DFT results

Compound & Space group & Theory & Formation energy per atom [eV per atom] \\
\hline
Ca(OH)I & C2/m, no. 12 & r²SCAN+rVV10 & -2.03 \\
Ti$_4$MnCo$_5$ & P4/mmm, no. 123 & r2SCAN & -0.39 \\
RhPt$_2$Ge$_4$ & R-3m, no. 166 & r2SCAN & -0.37 \\
Ti2InC & R3m & r2SCAN & -0.77 \\
RbPtP & P-6m2 & r²SCAN+rVV10 & -0.56 \\
Tl$_2$SeBr$_4$Cl$_2$ & I4/mmm, no. 139 & r²SCAN+rVV10 & -0.66 \\
Pu$_3$Au$_4$Zn$_2$ & C2/m, no. 12 & r2SCAN & -0.61 \\
Pb2CuUS5 & Cmc21 & r2SCAN & -0.99 \\